Q: What does PBEsol0+SOC give for Tl<sub>2</sub>LiAgThO<sub>4</sub> (space group Cm, no. 8)?
A: The theoretical VBM–CBM gap is 3.02 eV.